DFT results

Crystal, System, Method, Remark, Result
oxygen vacancy with added hydrogen near the interface between GeO2 and (001) germanium, "0.4 Å deep in a-GeO2, measured from interface 1", r2SCAN, one site in one model; the passivant doesn't stay bonded at the defect; the same calculation in HSE06 missed its lab check, transition level above valence band of Ge (+1/-1) 0.09 eV
interstitial H near the interface of pseudomorphic Ge on Si(001), "6.8 Å on the Si side of interface 1, coordinated by 2 Si at charge +1 and by 1 Si at charge -1", TASK, one site in one model; one charge is only metastable; the same calculation in HSE06 missed its lab check, transition level above valence band of Ge (+1/0) -0.18 eV; transition level above valence band of Ge (+1/-1) -0.26 eV; transition level above valence band of Ge (0/-1) -0.35 eV